formula; symmetry; system; functional; result
(102)-oriented tetragonal Bi2Cu2O2TeSe surface; P4mm; top layer Cu, then O and Se, from the bulk band edges; r2SCAN meta-GGA; ionisation energy 4.3 eV
Cr2TiS4; C2/m; (100) surface, ending in Cr over 2 S; r2SCAN meta-GGA; outward relaxation of surface Cr atoms relative to the slab center -2.52 Å
cubic MgHg3S4; P-43m; magnesium-on-mercury antisite, at the defect's most favorable μ limit; r2SCAN+rVV10 with HSE06 band edges; E_form (EF at midgap) -0.01 eV
sinoite (disilicon dinitride oxide); -; oxygen-on-nitrogen antisite complexed with an oxygen-on-nitrogen antisite; r2SCAN meta-GGA; metastable (2+/+) defect level above the top of the valence band 2.84 eV
aluminium arsenide; -; interstitial gallium diffusion, 1+ charge state; r2SCAN meta-GGA; barrier to long-range migration in three dimensions 1.38 eV
monoclinic Rb2SbB3O8; P21/c; substitutional fluorine impurity at the oxygen site, Wyckoff position 4e at (0.05, 0.65, 0.71); r2SCAN with HSE06 band edges; "(+/−) defect level above the top of the valence band 3.64 eV; (+/−) defect level below the bottom of the conduction band 2.03 eV"
monoclinic palladium diphosphide; C2/c; phosphorus vacancy migration, path: the easiest; r2SCAN on a learned potential's paths; activation barrier for hopping 0.93 eV
(001)-oriented tetragonal La2Zr2O5Se2 surface; I4/mmm; top layer Se, then La; r2SCAN meta-GGA; isotropic part of the surface stress tensor (positive for tension) 1.4 N/m